Calculated properties

When HfI4 adsorbed on a full inhibitor layer of trimethoxy(propyl)silane (bound by Si(nPr)(OMe)3 + H* → SiC5H13O2* + CH4O; 2.8 per nm²), less one molecule per cell, on amorphous SiO<sub>2</sub> surface with an OH density of 4.1 nm⁻² (1.45 nm² cell) is calculated with transition-state theory on rev-vdW-DF2//r²SCAN+rVV10 (remark: not checked against measurements; one patch of a glass that a learned potential made; the slab has a lower form; with estimated vibrations), the Arrhenius activation energy of molecular desorption (250 °C) is 1.15 eV, the log10 of the rate constant of molecular desorption in s⁻¹ (150 °C) is 4.4, the log10 of the rate constant of molecular desorption in s⁻¹ (250 °C) is 7.1 and the log10 of the rate constant of molecular desorption in s⁻¹ (350 °C) is 8.8.